According to r²SCAN, the (11-21) facet of In6Ca2BaO12 (space group P-6, #174) has a surface formation energy of 1.26 J m-2. According to RPBE, the (0001) facet of AgGeAsSe (space group R3m, #160) has a surface formation energy of 0.20 J m-2. According to r²SCAN, the (103) facet of InCu2BSe4 (space group I-42m, #121) has a surface formation energy of 0.42 J m-2. At the r²SCAN level, the (101) facet of chalcopyrite magnesium silicon nitride (space group I-42d, #122) shows a surface formation energy of 2.71 J m-2.